First-principles data

InAgIrMg (F-43m), (110) face, 9.1 Å thick layer / v2-sregTM (remark: doubtful) / work function Φ: 4.3 eV
TaHf₂S₄Se₂ (C2/m), nanosheet, 1L nanosheet / rVV10 / cleavage energy: 0.4 J/m^2
VTi₇C₄ (R3m), v(C)⁰ center (next to 6 Ti), 24-atom simulation cell / DFT-r2SCAN / DOS near EF (about ±0.4 eV): 0.738 states/eV per atom
Cd₂BaLi₂Ge₂ (R-3m) / PET-MAD-S 1.6 (machine-learned potential) / C44: 24.66 GPa / ν_VRH: 0.178 / polycrystalline longitudinal elastic wave velocity vl: 3.880 km s⁻¹ / vt (polycrystal): 2.429 km s⁻¹ / θD^el: 279.7 K
SiSSe (C2/m), As(S) center, dopant: As, 25% / optB86b-vdW / cell spin magnetic moment: 1 μ_B / highest spin magnetic moment among all atomic sites: 0.332 μ_B
Al₃GaP₂As₂ (R3m), V(P)⁰ center (next to 3 Al and 1 Ga), pure-element reservoirs, 32-atom supercell / AM05 (remark: doubtful: it includes the strain energy of another functional's geometry) / defect formation energy: 3.8 eV
Pd₇Cr₃ (C2/m) / DFT-PBEsol (remark: not the ground state) / lowest zone-centre optic mode frequency (negative when imaginary): 79.48 cm-1
BaZnSe2 (P42/m) / DFT-PBEsol / C13: 21.57 GPa / C33: 54.80 GPa / C44: 16.63 GPa / ν_VRH: 0.291 / polycrystalline longitudinal elastic wave velocity vl: 3.154 km s⁻¹ / vt (polycrystal): 1.713 km s⁻¹
Sn₆Cu₃AuCo₂ (P312), (11-20) face, 10.6 Å thick layer / DFT-r2SCAN / surface energy per unit area: 1.0 J/m^2
Ga₃PtNb₂ (P6₃/mmc), (10-10) face, 8.9 Å thick layer / DFT-r2SCAN / theoretical band gap: 0.0 eV
Y₃Li₅ (Amm2) / WC / DOS near EF (about ±0.4 eV): 1.060 states/eV per atom
Au₂Nb₃ (I4/mmm), Si(Nb) center (next to 5 Au and 9 Nb), dopant: Si, 6.67% / DFT-HSE06 / DOS near EF (about ±0.4 eV): 0.489 states/eV per atom
MoTiC₂ (R-3m), (10-10) face, 4.4 Å thick layer / DFT-r2SCAN / DOS near EF (about ±0.2 eV): 0.446 states/eV per atom
ZnIr₃Sc₂ (P-3m1), (10-10) face, 11.5 Å thick layer / BLYP / theoretical band gap: 0.0 eV
PtCu6Zn (P4/mmm), Sn substituting for Zn, 1 in 4 / BEEF-vdW / DOS near EF (about ±0.4 eV): 0.290 states/eV per atom
PtPdGe (P6₃mc), (10-10) face, 3.5 Å thick layer / PBEsol+DMFT / largest lasting magnetic moment of any d shell in the paramagnetic regime: 0.021 μ_B / highest instantaneous on-site magnetic moment of the d electrons: 0.743 μ_B / m*/m_band: 1.021
NbAu₃Te₄ (P-43m), Bi(Te) center, sublattice concentration 1/16 / optB86b-vdW (remark: doubtful) / substitution energy: 1.0 eV
SnPd₂Mn (Fm-3m) / optPBE-vdW / DOS near EF (about ±0.4 eV): 0.501 states/eV per atom / spin polarisation near the Fermi level: -23.39 % / highest spin magnetic moment among all atomic sites: 3.860 μ_B; vs experimental value: ordered moment 4.2 μB (for Mn)
Zn₄MoZr (F-43m), V(Zn)⁰ center, 24-atom simulation cell / BEEF-vdW / DOS near EF (about ±0.4 eV): 0.745 states/eV per atom
Ni₄Ti₃As₄ (I-42m), P(As) center (site 2 of 2), sublattice concentration 1/12 / DFT-HSE06 / theoretical largest Eg near the Fermi energy: 1.099 eV / theoretical E_LUMO − E_HOMO: 1.099 eV
Hf8B5C3 (I4/mmm) / DFT-PBEsol / DOS near EF (about ±0.4 eV): 0.395 states/eV per atom
Zn₂Cd₃Te₃Se₂ (Cm) / DFT-r2SCAN / formation energy: -0.6 eV/atom
NbCu2 (I4/mmm), (100) surface, 4.1 Å film / DFT-PBEsol / surface energy per unit area: 2.3 J/m^2
Ca3CuN2O (P4/mmm), (110) surface, 12.3 Å film / DFT-r2SCAN / DOS near EF (about ±0.2 eV): 0.597 states/eV per atom
NbZr₃Hf (P-1), (010) face, 7.0 Å thick layer / DFT-HSE06 / theoretical band gap: 0.0 eV
ScYGe₂ (Pmc2₁) / r2SCAN+D3(BJ)-ATM / formation energy: -0.9 eV/atom
CoCuP (P4/nmm) / DFT-HSE06 / DOS near EF (about ±0.4 eV): 0.289 states/eV per atom
K4NaAt5 (R-3m) / DFT-PBEsol / C13: 9.75 GPa / C33: 16.85 GPa / C44: 9.31 GPa / ν_VRH: 0.295 / polycrystalline longitudinal elastic wave velocity vl: 2.045 km s⁻¹ / vt (polycrystal): 1.103 km s⁻¹
CdSbO₂Cl (P2₁/m), (010) face, 6.0 Å thick layer / HISS+SOC / theoretical band gap: 4.1 eV
Ag₂RbKO₄ (Amm2) / optPBE-vdW / θD^el: 220.1 K
MoRu3Si2 (P4/mmm), (101) surface, 11.0 Å film / DFT (LDA) / DOS near EF (about ±0.2 eV): 0.638 states/eV per atom
AlZn₂Pd₅ (I4/mmm), (100) face, 8.0 Å thick layer / PET-OMat-S (machine-learned potential) / surface energy per unit area: 1.3 J/m^2